{"formula": "SF6 adsorbed on TiN(111) with a full monolayer of NH at the next N lattice sites", "case": "coverage 1.08 per nm², intact", "xc": "r2SCAN+rVV10", "remark": "an idealized termination; at best metastable, as a reacted form is lower in r2SCAN+rVV10", "adsorption-induced deformation energy of the surface [eV]": 0.01, "adsorbate strain energy (distortion/interaction analysis) [eV]": 0.13, "interaction energy between the deformed adsorbate and the deformed surface [eV]": -0.41, "ΔEc,nl on adsorption (nonlocal dispersion term) [eV]": -0.20}
{"formula": "BH3 adsorbed on bare Si(100), with buckled dimers (p(2×2))", "case": "coverage 0.85 per nm², intact", "xc": "r2SCAN+rVV10", "remark": "partly dissociated, with a bond stretched by over 18%", "adsorption-induced deformation energy of the surface [eV]": 0.23, "adsorbate strain energy (distortion/interaction analysis) [eV]": 1.88, "interaction energy between the deformed adsorbate and the deformed surface [eV]": -4.30, "ΔEc,nl on adsorption (nonlocal dispersion term) [eV]": -0.11, "adsorption-induced change in zero-point energy [eV]": 0.08, "maximum harmonic frequency of the adsorbate [cm⁻¹]": 2626}
{"formula": "NH(CH3)2 adsorbed on clean W(110)", "case": "coverage 0.88 per nm², intact", "xc": "r2SCAN+rVV10", "adsorption-induced deformation energy of the surface [eV]": 0.14, "adsorbate strain energy (distortion/interaction analysis) [eV]": 0.04, "interaction energy between the deformed adsorbate and the deformed surface [eV]": -1.75, "ΔEc,nl on adsorption (nonlocal dispersion term) [eV]": -0.37}
{"formula": "H2O2 adsorbed on hydroxylated wurtzite ZnO(10-10), with 3.0 terminal OH, 3.0 bridging OH and 3.0 H2O per nm²", "case": "coverage 0.75 per nm², intact", "xc": "r2SCAN+rVV10", "adsorption-induced deformation energy of the surface [eV]": 0.64, "adsorbate strain energy (distortion/interaction analysis) [eV]": 0.13, "interaction energy between the deformed adsorbate and the deformed surface [eV]": -1.68, "ΔEc,nl on adsorption (nonlocal dispersion term) [eV]": -0.16, "adsorption-induced change in zero-point energy [eV]": 0.07, "maximum harmonic frequency of the adsorbate [cm⁻¹]": 2924}